Calculations on ordered Al₁.₅Ga₀.₅S₃ [Cm, no. 8] with PBEsol yield a transverse elastic wave velocity in the polycrystal of 2.793 km s⁻¹ and an elastic Debye temperature θ_D of 321.1 K.